* GeSn3S6Te2 (P3m1), +3.38% shear strain between [11-20] and [1-100]: vdW-DF-cx computed bandgap 0.00 eV
* PbSnPd₄YMg (C2/m): mBEEF electronic DOS in a window of about ±0.4 eV centered on the Fermi energy 0.401 states/eV per atom
* Rb2CuNiCl6 (P-3m1), +1% biaxial strain in the (0001) plane: MACE-MPA-0 (machine-learned potential) mean atomic volume 26.7 Å^3/atom
* L12 Pt₃Ti (Pm-3m), -2% uniaxial strain along [110]: r2SCAN R at 589 nm 61.70 %, n(589 nm) 5.445, optical extinction coefficient at a wavelength of 589 nm 3.916, n(193 nm) 1.246, optical extinction coefficient at a wavelength of 193 nm 1.927
* TaNb6MoC4 (P3m1): PET-OMAD-S (machine-learned potential) (remark: without LO-TO splitting) highest phonon wavenumber at q = 0 (without LO–TO splitting) 654 cm⁻¹
* NiAs-type niobium monosulfide (P6₃/mmc), +3% uniaxial strain along [1-100]: GW (G₀W₀@PBEsol) electronic DOS in a window of about ±0.2 eV centered on the Fermi energy 0.665 states/eV per atom, Fermi velocity averaged over the Fermi surface 5.533 10⁵ m/s
* VMo₃S₈ (Cmcm): GFN1-xTB (tight binding) (remark: doubtful: it relaxed to a cell whose proportions differ from the given one's by over 8%) mean atomic volume 17.0 Å^3/atom
* Pt₂Au₄Ca (I4/mmm): r2SCAN crystallographic density Dx 15.53 g/cm3, mean NN distance 2.790 Å, lattice parameter a 6.904 Å, unit-cell edge length c 5.464 Å, average distance from the Pt site to its 10 nearest neighbors 2.815 Å